DFT results

crystal; symmetry; system; functional; As-O bond length (3 nearest O atoms) [Å]; radial force constant kr between As and each of its 3 nearest O neighbours [eV/Å²]; interatomic distance r between As and its 4th–6th closest O atoms [Å]; k_stretch(As–O) for the 4th–6th nearest O [eV/Å²]
alpha-Al₂O₃; R-3c; As at the Al position (AsAl), in the q = +2 charge state; PBEsol; 1.82; 10.9; 1.90; 5.2